DFT results

Formula  Symmetry  Case  Method  Remark  Result
rhombohedral Sn<sub>2</sub>Mn<sub>3</sub>S<sub>2</sub>  R-3m, rhombohedral  neutral manganese monovacancy, 28-atom simulation cell  DFT-r2SCAN  doubtful: the moment doesn't fit the electron count, so bands are partly filled on this k-mesh  net spin moment of the cell 25.19 μB; largest spin moment on one atom 2.635 μB
MgLa2GeO6  R-3  -  r2SCAN-L  -  calculated widest gap near the Fermi level 4.508 eV; calculated gap between filled and empty levels 4.508 eV
tetragonal Ni<sub>4</sub>ScMg<sub>3</sub>  P4/mmm, tetragonal  (110) facet, film thickness 8.7 Å  BLYP  doubtful: it includes the strain energy of another functional's geometry  surface energy 1.1 J/m²
PtPdSi2  P21/m  Al substituting for Si (site 1 of 2), under -2% of biaxial strain in the (100) plane (on the ordered crystal's own axes), 6.25% Al  DFT-PBEsol  -  density of states within about 0.4 eV of the Fermi level 0.235 states/eV per atom
tetragonal Zn<sub>4</sub>AgPt<sub>5</sub>  P4/mmm, tetragonal  neutral silver on the platinum site (site 3 of 3), 40-atom simulation cell  DFT-r2SCAN  -  density of states within about 0.4 eV of the Fermi level 0.237 states/eV per atom
Mg3Pb3P2TeO14  P321  Ti substituting for P, 1 in 4  DFT-r2SCAN  -  lattice constant a 8.397 Å; lattice constant c 5.211 Å; mean distance from the doped site to its 4 nearest neighbours 1.817 Å; change in volume per atom -0.230 %
BaZn2B2O6  P-1  Ag substituting for Zn, 1 in 6  DD-RSH-CAM  -  calculated gap between filled and empty levels 3.824 eV; net spin moment of the cell 1 μB; largest spin moment on one atom 0.546 μB
tetragonal ZnLaSi  I4<sub>1</sub>md, tetragonal  neutral hydrogen interstitial, 30-atom simulation cell  r2SCAN+D3(BJ)  -  density of states within about 0.4 eV of the Fermi level 0.513 states/eV per atom
monoclinic ordered BiSbS<sub>1.5</sub>Te<sub>1.5</sub>  P2/m, monoclinic  two-dimensional (2D) nanosheet, 2-layer stack  HSE06+D3  -  cleavage energy 0.2 J/m²
monoclinic AuScCaTe<sub>3</sub>  P2<sub>1</sub>/m, monoclinic  (001) facet, film thickness 9.6 Å  DFT-r2SCAN  -  ionization energy 4.9 eV
tetragonal Ag<sub>4</sub>Y<sub>3</sub>LaO<sub>4</sub>  I4mm, tetragonal  -  DFT-PBEsol  -  volume 18 Å³ per atom
monoclinic ordered PtS<sub>1.5</sub>Se<sub>0.5</sub>  P2<sub>1</sub>/m, monoclinic  -  HSE06+D3  -  volume 19 Å³ per atom
Sn<sub>2</sub>AuCo<sub>3</sub>  -  (10-10) slab, ~11 Å thick, indexed on the ordered crystal's axes  mBEEF  -  magnetic moment 0.7 μB per atom
tetragonal Mo<sub>5</sub>Ta<sub>4</sub>Ti  P4/mmm, tetragonal  (101) facet, film thickness 9.4 Å  DFT-HSE06  doubtful  density of states within about 0.2 eV of the Fermi level 0.645 states/eV per atom
hexagonal GaRuU  P-62m, hexagonal  (10-10) facet, film thickness 5.8 Å  DFT-PBEsol  -  surface energy 1.9 J/m²
CaLaAgSe3  P21/m  (001) surface, 17.9 Å film  DFT-HSE06  -  electron affinity 3.8 eV
monoclinic ZrCu<sub>2</sub>S<sub>3</sub>  C2/m, monoclinic  (001) facet, film thickness 19.2 Å  DFT-r2SCAN  -  surface energy 0.5 J/m²
monoclinic CuNaRbP  P2<sub>1</sub>/m, monoclinic  neutral phosphorus monovacancy, vs. pure elements, 32 atoms/cell  PET-OMat-S (machine-learned potential)  -  formation energy 2.8 eV
orthorhombic Ga<sub>3</sub>NiPt<sub>4</sub>La<sub>2</sub>  C222, orthorhombic  -  rev-vdW-DF2  -  density of states within about 0.4 eV of the Fermi level 0.643 states/eV per atom
Ni5S5O3  Cm  -  DFT-PBEsol  -  calculated band gap 0.0 eV
orthorhombic IrCoLa  Imma, orthorhombic  -  r2SCAN+rVV10  doubtful: the cells may be in different spin or electronic states, so their differences needn't come from the stated change  energy of mixing from LaIr2 and LaCo2 in the Fd-3m structure 9.632 meV/atom
orthorhombic BiAu<sub>3</sub>Sr<sub>2</sub>  Fmmm, orthorhombic  neutral gold monovacancy (site 1 of 2), 36-atom simulation cell  DFT-HSE06  -  density of states within about 0.4 eV of the Fermi level 0.235 states/eV per atom
cubic GaCo<sub>2</sub>Ge  Fm-3m, cubic  (110) facet, film thickness 4.0 Å  DFT-HSE06  doubtful  work function 4.3 eV
TaRh2Ni  I4/mmm  (100) surface, 3.9 Å film  DFT-PBEsol  -  work function 4.8 eV
orthorhombic Si<sub>6</sub>C<sub>5</sub>Ge  C222, orthorhombic  boron on the carbon site (site 3 of 3), 1 out of 20  PET-OMat-S (machine-learned potential)  -  substitution energy 0.4 eV
tetragonal ordered CdS<sub>0.2</sub>Te<sub>0.8</sub>  I-4m2, tetragonal  (100) facet, film thickness 4.5 Å  DFT-r2SCAN  -  electron affinity 3.6 eV
Cu2STe  I-42d  -  PET-OMAD-S (machine-learned potential)  -  bulk modulus 76 GPa
monoclinic Mo<sub>4</sub>VGeSi<sub>2</sub>  C2/c, monoclinic  aluminum on the germanium site, 1 out of 4  DFT (LDA)  doubtful: it includes the strain energy of another functional's geometry  substitution energy -0.5 eV
monoclinic Rh<sub>2</sub>Pt<sub>2</sub>Ca<sub>3</sub>Ge<sub>4</sub>  C2/m, monoclinic  indium on the germanium site (3-fold site), 1 out of 12  DFT-r2SCAN  -  lattice constant a 5.909 Å; lattice constant b 25.12 Å; lattice constant c 4.130 Å; mean distance from the doped site to its 3 nearest neighbours 2.632 Å; change in volume per atom 1.160 %
tetragonal YCa<sub>4</sub>Se<sub>5</sub>  I4/m, tetragonal  -  HSEsol  -  density of states within about 0.4 eV of the Fermi level 0.209 states/eV per atom
monoclinic ordered ZrS<sub>1.5</sub>Se<sub>0.5</sub>  C2/m, monoclinic  two-dimensional (2D) nanosheet, 2-layer stack  r2SCAN+D3(BJ)  -  electron affinity 5.3 eV
SrMnGe  P4/nmm  (100) surface, 9.9 Å film  DFT-HSE06  doubtful: it includes the strain energy of another functional's geometry  surface energy 1.1 J/m²